Within r²SCAN, HfNbFe<sub>2</sub> (Fm-3m, cubic) is found to have a mean Bader charge (Hf) of 1.30 e, a mean Bader charge (Nb) of 0.66 e and a mean Bader charge (Fe) of -0.98 e.

Within r2SCAN+rVV10, Rb<sub>2</sub>(OH)I (P2<sub>1</sub>/m, monoclinic) is found to have a mean Bader charge (Rb) of 0.83 e, a mean Bader charge (O) of -1.34 e, a mean Bader charge (H) of 0.49 e and a mean Bader charge (I) of -0.80 e.

LiBaInF6 (P-31c) was studied in r²SCAN, where its mean Bader charge (Li) equals 0.92 e, its mean Bader charge (Ba) equals 1.77 e, its mean Bader charge (In) equals 2.18 e and its mean Bader charge (F) equals -0.81 e.

Within r2SCAN+U, YbFe<sub>2</sub>O<sub>4</sub> (C2/m, monoclinic) is found to have a mean Bader charge (Yb) of 2.06 e, a mean Bader charge (Fe) of 1.70 e and a mean Bader charge (O) of -1.37 e.

ordered Zr<sub>0.5</sub>Ti<sub>0.5</sub>Ag<sub>2</sub> (P4/mmm, tetragonal) was studied in r²SCAN, where its mean Bader charge (Zr) equals 1.46 e, its mean Bader charge (Ti) equals 1.34 e and its mean Bader charge (Ag) equals -0.70 e.

Within r2SCAN+rVV10, Bi2AlCs3 (Ibam) is found to have a mean Bader charge (Cs) of 0.67 e, a mean Bader charge (Al) of 1.21 e and a mean Bader charge (Bi) of -1.60 e.

Within r2SCAN+U, DyNi(SO4)(OH)3 (Pnma) is found to have a mean Bader charge (Dy) of 2.31 e, a mean Bader charge (Ni) of 1.38 e, a mean Bader charge (H) of 0.61 e, a mean Bader charge (S) of 4.09 e and a mean Bader charge (O) of -1.37 e.

Ca<sub>2</sub>MgNi<sub>16</sub> (R3m, rhombohedral) was studied in r²SCAN, where its mean Bader charge (Ca) equals 1.36 e, its mean Bader charge (Mg) equals 1.59 e and its mean Bader charge (Ni) equals -0.27 e.

KLiZnCl<sub>4</sub> (P2<sub>1</sub>/m, monoclinic) was studied in r2SCAN+rVV10, where its mean Bader charge (K) equals 0.88 e, its mean Bader charge (Li) equals 0.91 e, its mean Bader charge (Zn) equals 1.15 e and its mean Bader charge (Cl) equals -0.74 e.

Within r²SCAN, RbNaRuO<sub>3</sub> (C2/c, monoclinic) is found to have a mean Bader charge (Rb) of 0.83 e, a mean Bader charge (Na) of 0.88 e, a mean Bader charge (Ru) of 1.60 e and a mean Bader charge (O) of -1.10 e.

Within r²SCAN, Cr<sub>5</sub>Se<sub>8</sub> (P-3m1, trigonal) is found to have a mean Bader charge (Cr) of 1.23 e and a mean Bader charge (Se) of -0.77 e.

WIr<sub>3</sub>Ga<sub>2</sub> (P4/mmm, tetragonal) was studied in r²SCAN, where its mean Bader charge (W) equals 1.04 e, its mean Bader charge (Ir) equals -0.89 e and its mean Bader charge (Ga) equals 0.82 e.

Rb2GeTe3O12 (R-3m) was studied in r²SCAN, where its mean Bader charge (Rb) equals 0.91 e, its mean Bader charge (Ge) equals 2.63 e, its mean Bader charge (Te) equals 3.51 e and its mean Bader charge (O) equals -1.25 e.

Ca<sub>3</sub>Ni<sub>4</sub>In<sub>7</sub> (C2/m, monoclinic) was studied in r²SCAN, where its mean Bader charge (Ca) equals 1.37 e, its mean Bader charge (Ni) equals -0.73 e and its mean Bader charge (In) equals -0.17 e.

Cu<sub>2</sub>GeSeS<sub>2</sub> (Imm2, orthorhombic) was studied in r²SCAN, where its mean Bader charge (Cu) equals 0.52 e, its mean Bader charge (Ge) equals 1.14 e, its mean Bader charge (Se) equals -0.57 e and its mean Bader charge (S) equals -0.81 e.

Cs<sub>2</sub>Sc<sub>2</sub>Sb<sub>2</sub>S (I4/mmm, tetragonal) was studied in r2SCAN+rVV10, where its mean Bader charge (Cs) equals 0.69 e, its mean Bader charge (Sc) equals 1.64 e, its mean Bader charge (Sb) equals -1.60 e and its mean Bader charge (S) equals -1.46 e.